| Formula | Space group | Case | Functional | Result |
|---|---|---|---|---|
| GaVSe2O8 | P2_1/c | - | r2SCAN+U+rVV10 | bulk modulus 45 GPa |
| AuTl2Bi | Cmcm | - | r2SCAN+rVV10 | mean atomic volume 27 Å^3/atom |
| MgAg2Au3 | Cmmm | (010)-oriented surface | r2SCAN | surface energy per unit area 1.0 J m⁻² |
| RaCaCrF7 | P2_1/c | - | r2SCAN+U | density 5.09 g/cm^3; energy relative to competing phases 33 meV atom⁻¹ |
| Sr2ScSbO6 | P2_1/c | - | r2SCAN+rVV10 | E_form -3.0 eV per atom |
| TcRh | P-6m2 | - | r2SCAN | r2SCAN square-wire resistivity ρ (w = 8 nm, T = 300 K, any SOC correction included) 14.7 uOhm cm; Drude momentum relaxation time of electrons at 300 K in r2SCAN, with any spin-orbit coupling correction included 8.2 fs; Ziman resistivity ρ_e-ph at T = 77 K (r²SCAN plus SOC correction, if any) 1.19 uOhm cm; Drude plasma energy at the r2SCAN level, with any correction for the spin-orbit interaction 7.79 eV; r2SCAN phonon-limited temperature coefficient of resistivity α at 300 K with any correction for spin-orbit coupling 0.375 % per K; maximum-to-minimum directional resistivity ratio 1.13 |
| barium squarate | I4/mcm | - | Boltzmann equation in r2SCAN | off-diagonal share of the lattice thermal conductivity at 300 K from r2SCAN Boltzmann transport 4.85 %; anisotropy factor κ_lat(max)/κ_lat(min) at T = 300 K from the BTE with the r2SCAN meta-GGA 1.47; minimum over directions of the lattice thermal conductivity κ_l at 300 K from r2SCAN Boltzmann transport 3.05 W/mK; mean ratio of phonon line width to phonon frequency at 300 K (DFT-BTE, r2SCAN) 2.67 %; r2SCAN direction-averaged lattice thermal conductivity κ_L at 300 K 3.53 W/mK |
| HgIn2O4 | Fd-3m | - | HSE06 | theoretical band-gap energy 1.6 eV |